Calculated properties

Q: What does r²SCAN-D4//PBE0-D3(BJ) give for the gas-phase reaction Co(CO)2(NO)(SMe2) → Co(CO)(NO)(SMe2) + CO (remark: this method missed its lab check; the functionals disagree widely; the program warned about an electronic state)?
A: The BDE at 298 K is 178.9 kJ/mol.

Q: What does CCSD(T)//PBE0-D3(BJ) give for the gas-phase reaction Sn(dmae)2 → Sn(dmae) + dmae (dmae: 2-dimethylaminoethoxo) (remark: not checked against measurements)?
A: The BDE at 298 K is 406.4 kJ/mol.

Q: What does PBE0-D3(BJ) give for the gas-phase reaction Ga(SH)3 → Ga(SH)2 + SH (remark: not checked against measurements)?
A: The BDE at 298 K is 333.1 kJ/mol and the reaction entropy at 298 K and 1 bar is 157 J/(mol K).

Task: estimate the CCSD(T)//PBE0-D3(BJ) result for the gas-phase reaction S(OEt)2 → S(OEt) + OEt (remark: not checked against measurements).
Answer: BDE at 298 K 269.5 kJ/mol

Task: estimate the PBE0-D3(BJ) result for the gas-phase reaction Si(OMe)3(Me-amd) → Si(OMe)2(Me-amd) + OMe (Me-amd: N,N'-dimethylacetamidinato) (remark: not checked against measurements).
Answer: BDE at 298 K 427.2 kJ/mol and reaction entropy at 298 K and 1 bar 181 J/(mol K)

Q: What does CCSD(T)//PBE0-D3(BJ) give for the gas-phase reaction Rh(iPr-amd)(C2H4)2 → Rh(C2H4)2 + iPr-amd (iPr-amd: N,N'-diisopropylacetamidinato) (remark: not checked against measurements)?
A: The BDE at 298 K is 343.2 kJ/mol.

Task: estimate the PBE0-D3(BJ) result for the gas-phase reaction Cu(C5Me5) → Cu + C5Me5 (remark: not checked against measurements).
Answer: BDE at 298 K 163.1 kJ/mol and reaction entropy at 298 K and 1 bar 160 J/(mol K)

Task: estimate the ωB97M-V//PBE0-D3(BJ) result for the gas-phase reaction PMe2(NiPr2) → PMe2 + NiPr2 (remark: not checked against measurements).
Answer: BDE at 298 K 291.4 kJ/mol, ΔG_r at 298 K and 1 bar 231 kJ/mol, ΔG_r at 500 K and 1 bar 189 kJ/mol and ΔG_r at 700 K and 1 bar 148 kJ/mol